DFT results

compound  system  theory  remark  ¹⁷O quadrupole coupling constant (C_Q) [MHz]  quadrupolar asymmetry
amorphous form of InGaZnO4  O atom (bonded to 1 In and 2 Zn; to 1 In, 1 Ga and 2 Zn without the defect; 3.88 Å from the defect) at an O vacancy (charge 0; the missing O was bonded to 1 In, 1 Ga and 1 Zn; nearest metals In at 1.8 Å, Zn at 1.9 Å, Ga at 2.3 Å, In at 2.9 Å and In at 3.5 Å)  DFT-r2SCAN  such values missed their lab check; a learned potential made the glass  -2.67  0.61